Calculated properties

| Compound | Symmetry | System | Functional | Remark | Result |
|---|---|---|---|---|---|
| 2H-WS2 | No. 194 | H interstitial defect complexed with a vacancy on the W sublattice, 2H polytype, at the measured lattice, charge -1, Cs symmetry, local vibrational mode: the 2nd highest of 3, a bend or wag of H across its bond to S | r2SCAN | the ground state's spin is unsure | harm. freq. 711 cm-1; harmonic wavenumber with deuterium substituted for the hydrogen atom of the defect 514 cm-1; harmonic frequency with ³⁴S substituted for ³²S at a site 1.35 Å from the defect's H 710 cm-1 |
| hafnium oxide (HfO2) | No. 29 | H interstitial defect complexed with Ta replacing Hf, charge 0, C1 symmetry, local vibrational mode: the 2nd highest of 3 | r2SCAN | - | harm. freq. 1291 cm-1; harmonic wavenumber with deuterium substituted for the hydrogen atom of the defect 946 cm-1 |
| SiO2(101) (α-cristobalite, 4.9 single silanols/nm²) | - | loss peak (mostly the O-H stretch of weakly hydrogen-bonded OH bonded to Si; the lower in wavenumber of 2 such) in the infrared difference spectrum (after less before, reacting groups only, field normal to the surface, 20 cm-1 line width) of the step O-H* + Si(nPr)Cl3 → O-SiCl3* + C3H8, 1.6 nm² cell | r2SCAN+rVV10 | such values missed their lab check in r2SCAN+rVV10; the product may have lower forms | harm. freq. 3697 cm-1 |
| NH2/NH-terminated β-Si3N4(10-10) (4.5 NH2 nm⁻², 4.5 NH nm⁻²) | - | band of the rock of NH2 bonded to Si (one mode per cell) at the reacting site after the step N-H* + SiMe3(NMe2) → N-SiMe3* + HNMe2, 1.3 nm² cell | rev-vdW-DF2 | such values missed their lab check in r2SCAN+rVV10; the product may have lower forms | harm. freq. 926 cm-1 |
| Ru(0001) (clean) | - | band of the rock of CH3 bonded to Ru and Si (the 2nd highest in wavenumber of 3 such; one mode per cell) at the reacting site before the step SiMe3* → SiMe2* + Me* (earlier: SiMe3(NMe2) dissociates at its bond to NMe2), 1.0 nm² cell | r2SCAN+rVV10 | such values missed their lab check in r2SCAN+rVV10 | harm. freq. 769 cm-1 |
| cubic CaF2 | - | H interstitial defect complexed with Na replacing Ca, charge 0, C2v symmetry, local vibrational mode: the 3rd highest of 4, a bend or wag of H across its bonds to F and F | HSE06 at r2SCAN's lattice | - | harm. freq. 1134 cm-1 |
| Rh(111) (clean) | - | band of the rock of CH3 bonded to Al and Rh (the higher in wavenumber of 2 such; one mode per cell) at the reacting site after the step AlMe3 → AlMe2* + Me*, 1.0 nm² cell | rev-vdW-DF2 | such values missed their lab check in r2SCAN+rVV10; the product may have lower forms | harm. freq. 704 cm-1 |
| Ir(111) (clean) | - | band of the Ir-C stretch of CH2 bonded to C and Ir (one mode per cell) at the reacting site before the step ZnEt* → Zn* + Et* (earlier: ZnEt2 dissociates at its bond to Et), 1.0 nm² cell | r2SCAN+rVV10 | such values missed their lab check in r2SCAN+rVV10; noisy force constants | harm. freq. 481 cm-1; harmonic freq. (deuterated, H → D) 436 cm-1 |